LAK on r2SCAN geometries run on amorphous indium gallium zinc oxide with an atomic ratio of In:Ga:Zn = 1:2:1, 18 In atoms, undefected host, quenched structure no. 5 (remark: such values missed their lab check, which had only other elements; a learned potential made the glass) finished: ¹¹⁵In C_Q magnitude averaged over all sites = 238 MHz, mean absolute ¹¹⁵In quadrupolar coupling constant C_Q over the 10 sites coordinated by 5 O atoms = 263 MHz, mean absolute ¹¹⁵In quadrupolar coupling constant C_Q over the 7 sites coordinated by 6 O atoms = 207 MHz